Computed values

PBEsol on r²SCAN geometries run on Ta atom dissolved interstitially in amorphous Ru70Ta30, atom relaxed after insertion at the largest voids, unweighted mean over sites (remark: not checked against measurements; a learned potential made the glass; other atoms move most in some hops) finished: solution energy at the transition state of the lowest-barrier hop (bulk Ta reference) = 1.62 eV
r²SCAN run on an extra Au atom in amorphous Ru80P20, relaxed from the largest voids, mean over sites (remark: not checked against measurements; a learned potential made the glass; other atoms move most in some hops) finished: solution energy at the transition state of the lowest-barrier hop (bulk Au reference) = 3.44 eV